[DD-PBE0] an interstitial O2 molecule in amorphous In-Ga-Zn oxide (In:Ga:Zn = 1:4:1), at a site beside a void where it rests at charge 0 as a triplet O2 molecule, with O bonded to no metal, and O bonded to no metal (remark: a learned potential made the glass; not checked against measurements, and a related check on crystals missed; one site in one model): effective U of the defect = 0.49 eV
[scalar-relativistic r2SCAN] an isolated pair of neutral F and Sc atoms, lowest electronic state found, positive if the Sc end is positive: dipole at 0.9 Å internuclear separation = -2.43 D, dipole at 1 Å internuclear separation = -2.56 D, dipole at 1.1 Å internuclear separation = -2.67 D, dipole at 1.2 Å internuclear separation = -2.09 D, dipole at 1.3 Å internuclear separation = -1.43 D, dipole at 1.4 Å internuclear separation = -0.77 D
[scalar-relativistic r2SCAN] an isolated pair of neutral Cu and Mo atoms, lowest electronic state found, relative to the separate atoms (remark: not checked against measurements): energy relative to the separated atoms at R = 2.2 Å = -1.393 eV
[DFT (r2SCAN)] B-Nb2O5 in C2/c, interstitial Ru: QTAIM charge of the Ru atom with the defect in the +6 charge state = 2.27 e, QTAIM charge of the Ru atom with the defect in the +5 charge state = 2.14 e, QTAIM charge of the Ru atom with the defect in the +4 charge state = 1.88 e, QTAIM charge of the Ru atom with the defect in the +3 charge state = 1.60 e, QTAIM charge of the Ru atom with the defect in the +2 charge state = 1.31 e